With TASK, we obtain for an O vacancy near the interface of amorphous SiO2 on amorphous InGaZnO4 (model 2) (4.2 Å into the amorphous InGaZnO4 from interface 1, at a site bonded to 3 Ga) (remark: one site in one model; a metastable level in HSE06; the same calculation in HSE06 missed its lab check) a +1/0 CTL referenced to the VBM of amorphous InGaZnO₄ of 1.37 eV. With HISS, we obtain for an O vacancy with added 2 H near the interface of amorphous Al2O3 on amorphous InGaZnO4 (1.5 Å into the amorphous InGaZnO4 from interface 1) (remark: one site in one model; a metastable level in HSE06; the passivant doesn't stay bonded at the defect; the same calculation in HSE06 missed its lab check) a +3/+2 CTL referenced to the VBM of amorphous InGaZnO₄ of 1.57 eV.